1. ClCsRb (R3m): r2SCAN+rVV10 enthalpy of formation -1.5 eV per atom
2. Au2MgPb (P63/mmc): DFT-r2SCAN shear modulus of elasticity 10 GPa, Young's modulus 30 GPa
3. Sc2NiIr (Fm-3m): DFT-r2SCAN calculated band-gap energy 0.0 eV
4. MgZrN2 (Fd-3m): DFT-r2SCAN crystallographic density Dx 5.18 g/cm^3, signed distance to the hull of all other phases (positive above) 16 meV atom⁻¹, cohesive energy (E_coh) 5.84 eV per atom